ScZr5N6 [C2/m, no. 12] | GAM | DOS within ~0.4 eV of E_F: 0.324 states/eV per atom
In3S4 [I41/amd, no. 141], gallium on the indium site (Ga_In) (6-fold site), 1/12 substitution | PBEsol+D3(BJ) | DOS within ~0.4 eV of E_F: 0.312 states/eV per atom
Ti2CrIr [P4/mmm, no. 123], neutral iridium antisite on the chromium site (Ir_Cr), 32-atom simulation cell | r2SCAN (remark: doubtful: the cells may be in different spin or electronic states, so their differences needn't come from the stated change) | DOS within ~0.4 eV of E_F: 0.514 states/eV per atom | total magnetization of the cell: 4.565 μ_B
HfZr3NbN5 [Cm, no. 8], oxygen on the nitrogen site (O_N) (site 5 of 5), 1/15 substitution | HISS | DOS within ~0.4 eV of E_F: 0.242 states/eV per atom